Formula  System  Theory  Remark  Thermodynamically stable charge state with EF at the valence band maximum of amorphous La2O3 [e]  Stable defect charge for the Fermi level at the bottom of the conduction band of amorphous La2O3 [e]
an O vacancy near the interface of amorphous La2O3 on amorphous SiO2  0.5 Å into the amorphous La2O3 from interface 1  HSE  one site in one model; shallow levels aren't counted; a nearby site is lower; a lower state of another sort isn't counted; a lower structure may be missing  2  0.00